{"compound": "Y2PdPb", "space_group": "P2_1/m", "method": "DFT-r2SCAN", "density of states within about 0.4 eV of the Fermi level [states/eV per atom]": 0.410}
{"compound": "CsKAgF5", "space_group": "Pmm2", "system": "2 + 2 superlattice", "method": "DFT (LDA)", "density of states within about 0.4 eV of the Fermi level [states/eV per atom]": 0.442}
{"compound": "Ti2CdAu", "space_group": "Pmm2", "system": "3 + 3 superlattice", "method": "DFT-PBEsol", "density of states within about 0.4 eV of the Fermi level [states/eV per atom]": 0.771}
{"compound": "Ti2MgZnGa2", "space_group": "P-3m1", "system": "2 + 2 superlattice", "method": "DFT-r2SCAN", "density of states within about 0.4 eV of the Fermi level [states/eV per atom]": 0.513, "shear modulus (Hill average) [GPa]": 73.37, "Young's modulus (Hill average) [GPa]": 178.6, "Poisson's ratio (Hill average)": 0.217, "longitudinal speed of sound in a polycrystal [km/s]": 6.009, "transverse speed of sound in a polycrystal [km/s]": 3.612}
{"compound": "LaCuSi", "space_group": "P6_3/mmc", "method": "DFT-PBEsol", "density of states within about 0.4 eV of the Fermi level [states/eV per atom]": 0.659, "shear modulus (Hill average) [GPa]": 45.04, "Young's modulus (Hill average) [GPa]": 115.6, "elastic constant C11 [GPa]": 163.1, "elastic constant C12 [GPa]": 48.68, "elastic constant C13 [GPa]": 70.43}
{"compound": "AgRuRh2Co2", "space_group": "Pmm2", "system": "1 + 1 superlattice", "method": "DFT (LDA)", "density of states within about 0.4 eV of the Fermi level [states/eV per atom]": 1.432, "spin polarisation near the Fermi level [%]": -14.24, "largest spin moment on one atom [μB]": 1.650}
{"compound": "SrNi2Ge", "space_group": "R-3m", "method": "DFT-r2SCAN", "density of states within about 0.4 eV of the Fermi level [states/eV per atom]": 0.584}
{"compound": "A15 Nb3Al", "space_group": "Pm-3n", "method": "MS2", "density of states within about 0.4 eV of the Fermi level [states/eV per atom]": 1.263}